antiferrodistortive SrTiO<sub>3</sub>, Ir on the Ti site (IrTi), charge 0, spin 1/2, about C1 symmetry; HSE06 (remark: some of the distortion may be the host's own); net spin on all the Ir atoms 0.65 electrons; net spin on all the O atoms 0.35 electrons; net spin on all the Sr atoms 0.00 electrons; net spin on all the Ti atoms 0.00 electrons